Computed values

Compound	System	Functional	Remark	Initial-state O 1s binding energy relative to the average for oxygen in the defect-free film [eV]	Initial-state oxygen 1s core-electron binding energy minus that of the same atom without the defect [eV]
InGaZnO4 quenched into the amorphous state at 270 K ps⁻¹	O atom (bonded to 2 In, 1 Ga and 1 Zn; to 2 In and 1 Ga without the defect; 3.02 Å from the defect) at an O vacancy holding one H (charge -1; as H on metal; the missing O was bonded to 2 In and 1 Ga; nearest metals Zn at 1.5 Å, In at 1.9 Å, Zn at 2.1 Å, Zn at 2.6 Å and Ga at 3.0 Å)	DFT (r2SCAN)	not checked against measurements; a learned potential made the glass; metals trap two of the electrons, and in HSE06 such forms are almost never as stable as charge +1; includes a lasting rearrangement of the glass; without the cell's charged background, about 0.2 eV higher per unit of positive charge; with the core hole its sign may differ	0.03	0.29